Computed values

* Sc₃Rh₂Al [P4/mmm]: r2SCAN meta-GGA colour CIELAB (L*) 75, colour CIELAB (a*) 1, colour CIELAB (b*) 6, colour CIELAB (C*) 7